Computed values

| Formula | Space group | expt. | Method | Remark | Result |
|---|---|---|---|---|---|
| Re(10-10) (P6_3/mmc)/PbSe(100) (Fm-3m) interface | - | - | r2SCAN+rVV10 with HSE06 band edges | this method failed a lab check: a barrier's change between two metals on one substrate | hole barrier 0.319 eV |
| CaCd2P2(0001) (P-3m1)/InP(111)B (F-43m) stack | - | - | r2SCAN+rVV10 | - | work of separation 1.17 J/m²; shortest distance across 2.45 Å; interface dipole -0.150 eV |
| HfH2(101) (I4/mmm)/AgAlTe2(110) (I-42d) stack | - | - | r2SCAN+rVV10 | this method failed a lab check: work of separation | work of separation 1.05 J/m² |
| GeTe(110) (Fm-3m)/TiNiSn(110) (F-43m) stack | - | - | r2SCAN+rVV10 | - | work of separation 2.24 J/m²; shortest distance across 2.50 Å; interface dipole 0.307 eV |
| R-3m RbTbSe2(11-20) on P63/mmc InSe(0001), fit 2 | - | - | r2SCAN+rVV10 | - | work of separation 0.266 J/m²; shortest distance across 3.27 Å; interface dipole -0.285 eV |
| Hf(0001) on a tetragonal zirconia-type HfO2(001) substrate | - | - | r2SCAN+rVV10 | - | spacing 1.45 Å |
| CuAlS2(110) (I-42d)/Si3Ge(112) (P-4m2) [diamond structure (110)] stack | - | - | r2SCAN+rVV10 | - | work of separation 1.90 J/m²; shortest distance across 2.25 Å; interface dipole -0.202 eV |
| Ag2O(110) (Pn-3m)/Sb2Se3(100) (Pnma) stack | - | - | r2SCAN+rVV10 | - | work of separation 0.781 J/m²; shortest distance across 2.00 Å; interface dipole -0.546 eV |
| Cmce Ga(001) on Fm-3m HfN(100) | - | - | r2SCAN+rVV10 | - | work of separation 1.64 J/m²; shortest distance across 2.38 Å; contact potential 2.07 eV |
| NiTe2(0001) (P-3m1)/Pd3Sn(111) (Pm-3m) stack | - | - | r2SCAN+rVV10 | - | work of separation 1.45 J/m²; shortest distance across 2.66 Å; contact potential -0.0647 eV |
| Fm-3m Au(111) on P-4m2 CdZnTe2(100) [zincblende (110)] | - | - | r2SCAN+rVV10 | - | shortest distance across 2.69 Å; interface dipole 0.533 eV |
| ordered Sr0.5Ca0.5Al2 | Imm2 | - | r²SCAN | - | volume 23.9 Å³/atom |
| TaC(100) (Fm-3m)/MgH2(100) (P4_2/mnm) stack | - | - | r2SCAN+rVV10 | - | shortest distance across 1.88 Å; interface dipole -0.191 eV |
| Al/Si(111) interface | - | Al on Si: Schottky barrier for electrons 0.68 eV (300 K, n-type), Schottky barrier for holes 0.58 eV (300 K) | r2SCAN with HSE06 band edges | - | electron barrier 0.519 eV; hole barrier 0.600 eV |
| film of SiSe2(110) (Ibam) on PbTiO3(100) (P4mm) | - | - | r2SCAN+rVV10 with HSE06 band edges | - | valence offset (film less substrate) -0.328 eV; conduction offset (film less substrate) -0.529 eV |
| monolayer GeSe on NbC(100) | - | - | r2SCAN+rVV10 | - | unrelaxed work of separation 0.801 J/m²; spacing 2.97 Å; work function of the contact 3.70 eV; change of vacuum level on adding the sheet 0.220 eV |